V$_2$Cr$_4$O$_9$ in P-3c1, No. 165
functional: r²SCAN+U
bulk over shear modulus: 2.46
longitudinal sound speed: 8.36 km/s
transverse sound speed: 4.29 km/s
mean sound speed: 4.81 km/s
Debye temperature: 667 K
minimum lattice thermal conductivity: 2.0 W/(m K)

Pd5SbAs in P4/mmm
functional: r²SCAN
remark: metallic, and in good metals electrons carry most of the heat
bulk over shear modulus: 5.96
longitudinal sound speed: 4.25 km/s
transverse sound speed: 1.57 km/s
mean sound speed: 1.78 km/s
Debye temperature: 209 K
minimum lattice thermal conductivity: 0.64 W/(m K)

Al$_{16}$Fe$_3$Zr$_4$ in P4/mmm, No. 123
functional: r²SCAN
remark: metallic, and in good metals electrons carry most of the heat
bulk over shear modulus: 1.45
longitudinal sound speed: 6.98 km/s
transverse sound speed: 4.19 km/s
mean sound speed: 4.63 km/s
Debye temperature: 545 K
minimum lattice thermal conductivity: 1.3 W/(m K)

IrTeSe in P3m1, No. 156
functional: r²SCAN+rVV10
remark: metallic, and in good metals electrons carry most of the heat
bulk over shear modulus: 2.64
longitudinal sound speed: 3.19 km/s
transverse sound speed: 1.60 km/s
mean sound speed: 1.80 km/s
Debye temperature: 191 K
minimum lattice thermal conductivity: 0.45 W/(m K)